Q: What does HSE06 give for the barium strontium niobium oxide Ba2Sr3Nb4O15 in #156?
A: The atomic volume is 13.7 A^3/atom.

Q: What does PBEsol give for the (001) surface of Fe5C2 in C2/c (7.3 Å film)?
A: The density of states within about 0.2 eV of the Fermi energy is 0.909 states/eV per atom, the spin polarisation of the electronic states near the Fermi level is -27.83 % and the highest spin moment of any atom is 2.487 μ_B.

Q: What does HSE06 give for Br2Cl4Rb2Zr in #87?
A: The atomic volume is 33.4 A^3/atom.

Q: What does HSE06 give for the (001) facet of Rh8Co intermetallic in #139 (slab thickness = 7.5 Å) (remark: not the ground state; doubtful: it includes the strain energy of another functional's geometry)?
A: The specific surface energy is 2.21 J m⁻².

Q: What does SevenNet-0 (machine-learned potential) give for the (11-20) facet of Ru3Ni intermetallic in #187 (slab thickness = 8.0 Å)?
A: The specific surface energy is 2.91 J m⁻².

Q: What does r2SCAN+SOC give for neutral Vac(Y) in Y2IrPt3Al4 intermetallic in #115 (40-atom simulation cell, with respect to the elemental phases) (remark: doubtful: it includes the strain energy of another functional's geometry)?
A: The formation energy E_f is 4.31 eV.

Q: What does HISS give for the (11-20) facet of ordered CdSe0.75Te0.25 in #160 (slab thickness = 8.7 Å)?
A: The calculated Eg is 2.44 eV.

Task: estimate the HSE06 result for Ca3LaNi8 in R3m.
Answer: density of states within about 0.4 eV of the Fermi energy 0.478 states/eV per atom

Q: What does HSE06 give for neutral Vac(Yb) in Yb2Pd2In intermetallic in #127 (calculated in a cell of 40 atoms) (remark: doubtful)?
A: The density of states within about 0.4 eV of the Fermi energy is 0.336 states/eV per atom.

Q: What does r2SCAN give for Re substituting for Mo in VMoC in P3m1 (11.1% Re)?
A: The a is 2.967 angstrom, the unit cell dimension c is 4.550 angstrom, the ⟨dNN⟩ (dopant site, 3-fold coordination) is 2.096 angstrom and the ΔV_atom/V_atom is -0.468 %.

Q: What does r2SCAN give for the (100) surface of Co3Ag2Al in C2/m (16.2 Å film) (remark: doubtful: it includes the strain energy of another functional's geometry)?
A: The specific surface energy is 1.63 J m⁻².

Q: What does PBEsol give for As(P) in titanium phosphide Ti4P3 in #220 (1/12 substitution)?
A: The energy of substitution is 0.75 eV.

Q: What does HSE06 give for the (100) facet of SrRh2Ga2 intermetallic in #129 (slab thickness = 4.3 Å)?
A: The calculated Eg is 0.00 eV.

Task: estimate the PBEsol result for Cd(Cu) in copper fluoride CuF3 in #204 (1/8 substitution).
Answer: density of states within about 0.4 eV of the Fermi energy 0.412 states/eV per atom

Task: estimate the PBEsol result for the (110) facet of chromium nickel nitride CrNiN2 in #122 (slab thickness = 6.1 Å).
Answer: density of states within about 0.2 eV of the Fermi energy 0.600 states/eV per atom, spin polarisation of the electronic states near the Fermi level 4.86 % and highest spin moment of any atom 0.278 μ_B

Task: estimate the PBEsol result for the palladium platinum nickel silicide PdPtNi2Si4 in #6.
Answer: density of states within about 0.4 eV of the Fermi energy 0.306 states/eV per atom, Hill-averaged shear modulus GH 79.62 GPa, VRH-averaged elastic modulus E 209.0 GPa, frequency of the highest optical mode at Γ in the computed cell 410.0 cm^-1, E_mix (ref. PtNiSi2 and PdNiSi2, both P21/m) 0.529 meV atom⁻¹ and Poisson's ratio from the Hill-averaged bulk and shear moduli 0.313